Simulation summary

When Sn replacing In (site 1 of 4) in Mg-In-Ga compound Mg₂In₉Ga (P4/mmm, tetragonal) (5.56% Sn doping) is calculated with OFR2, the average DOS within approximately ±0.4 eV of the Fermi level is 0.431 states/eV per atom.
We ran HSE03 on Nb replacing Ta (next to 3 Se and 3 Te) in Se₃TaTeW (P3m1, trigonal) (on 1 of 8 sublattice sites) (remark: doubtful: the cells may differ in a second way, such as a distortion that only some of them made, so their differences needn't come from the stated change) and found that its average DOS within approximately ±0.4 eV of the Fermi level is 0.310 states/eV per atom.
When a (100)-oriented surface of magnesium vanadium germanide (MgVGe) (P4/nmm, tetragonal) (7.6 Å thick film) is calculated with r2SCAN meta-GGA (remark: doubtful: it includes the strain energy of another functional's geometry), the γ_surf is 1.61 J m⁻².
When a neutral O interstitial in KAgSiF6 (P312) (27-atom cell) is calculated with r2SCAN meta-GGA, the displacement d_max of the most displaced host atom is 0.503 Å.